First-principles data

a-InGaO (In:Ga = 2:1), O atom (bonded to 3 In and 1 Ga; 3.44 Å from the defect) at interstitial H (charge -1; as a hydroxyl; nearest metals In at 2.6 Å, In at 2.6 Å, In at 2.8 Å, In at 2.9 Å and In at 3.3 Å)
functional: HSE06 on r²SCAN geometries
remark: such values missed their lab check; a learned potential made the glass; metals trap two of the electrons, and in HSE06 such forms are almost never as stable as charge +1
¹⁷O quadrupolar coupling constant C_Q: 2.86 MHz

a-InZnO (In:Zn = 2:1), O atom (bonded to 3 In and 2 Zn; to 3 In and 1 Zn without the defect; 2.79 Å from the defect) at an O vacancy holding one H (charge +1; as H on metal; the missing O was bonded to 2 In and 2 Zn; nearest metals Zn at 2.2 Å, Zn at 2.3 Å, In at 2.3 Å, In at 2.6 Å and In at 3.0 Å)
functional: r2SCAN
remark: such values missed their lab check; a learned potential made the glass
¹⁷O quadrupolar coupling constant C_Q: -1.36 MHz
asymmetry parameter of the nuclear quadrupole interaction: 0.63

a-GaZnO (Ga:Zn = 2:1), O atom (bonded to 2 Ga and 1 Zn; 3.47 Å from the defect) at an O vacancy (charge +2; the missing O was bonded to 2 Ga and 1 Zn; nearest metals Zn at 2.6 Å, Zn at 3.0 Å, Ga at 3.1 Å, Ga at 3.2 Å and Ga at 3.6 Å)
functional: LAK on r²SCAN geometries
remark: such values missed their lab check; a learned potential made the glass
¹⁷O quadrupolar coupling constant C_Q: 5.01 MHz

amorphous 1:3:6 indium-gallium-zinc oxide, O atom (bonded to 2 Ga and 1 Zn; 2.82 Å from the defect) at interstitial H (charge -1; as a hydroxyl; nearest metals Zn at 2.3 Å, Zn at 2.5 Å, Ga at 2.6 Å, Ga at 2.6 Å and Zn at 2.7 Å)
functional: HSE06 on r²SCAN geometries
remark: such values missed their lab check; a learned potential made the glass; it may ionize in a larger cell; metals trap two of the electrons, and in HSE06 such forms are almost never as stable as charge +1; the sign means little, as η is near 1
¹⁷O quadrupolar coupling constant C_Q: 5.34 MHz

Ga₂O₃ in the amorphous state, O atom (bonded to 3 Ga; 2.86 Å from the defect) (the lower in coupling of 2 such) at interstitial H (charge +1; as a hydroxyl; nearest metals Ga at 2.3 Å, Ga at 2.4 Å, Ga at 2.4 Å, Ga at 2.5 Å and Ga at 2.9 Å)
functional: LAK on r²SCAN geometries
remark: such values missed their lab check; a learned potential made the glass
¹⁷O quadrupolar coupling constant C_Q: 4.84 MHz

amorphous Ga-Zn oxide (Ga:Zn = 1:1), O atom (bonded to 1 Ga and 2 Zn; 3.66 Å from the defect) at an O vacancy (charge +2; the missing O was bonded to 2 Ga and 1 Zn; nearest metals Ga at 1.8 Å, Zn at 2.5 Å, Ga at 2.6 Å, Ga at 2.7 Å and Ga at 3.4 Å)
functional: LAK on r²SCAN geometries
remark: such values missed their lab check; a learned potential made the glass; includes a lasting rearrangement of the glass
¹⁷O quadrupolar coupling constant C_Q: 4.64 MHz

amorphous 4:1:1 indium-gallium-zinc oxide, O atom (bonded to 3 In at 2.07 to 2.14 Å), pristine, quenched model 7
functional: HSE06 on r²SCAN geometries
remark: such values missed their lab check; a learned potential made the glass
¹⁷O quadrupolar coupling constant C_Q: 4.47 MHz

amorphous 10:1:1 indium-gallium-zinc oxide, O atom (bonded to 4 In; 3.68 Å from the defect) at interstitial H (charge +1; as a hydroxyl; nearest metals In at 2.8 Å, Zn at 2.8 Å, In at 2.9 Å, Ga at 3.4 Å and In at 3.7 Å)
functional: r2SCAN
remark: such values missed their lab check; a learned potential made the glass; includes a lasting rearrangement of the glass
¹⁷O quadrupolar coupling constant C_Q: -2.42 MHz
asymmetry parameter of the nuclear quadrupole interaction: 0.83